Task: estimate the SevenNet-l3i5 (machine-learned potential) result for PdNi2Si3 (space group No. 99).
Answer: mean atomic volume 12 Å³ per atom